| Compound | Symmetry | Case | Functional | Remark | Result |
|---|---|---|---|---|---|
| Na4GaCl5 | C2/m, no. 12 | biaxially strained by +2% in the (001) plane | DFT-r2SCAN | - | theoretical band gap 4.06 eV |
| C22H12S4 | P-1 | - | r2SCAN+rVV10+SOC | doubtful: the cell isn't fully relaxed | formation energy 0.02 eV per atom |